compound  symmetry  system  method  theoretical E_g^dir [eV]
Mg₂ZnN₂  I4/mmm  -3.6% equibiaxial strain in (100)  r2SCAN meta-GGA  0.444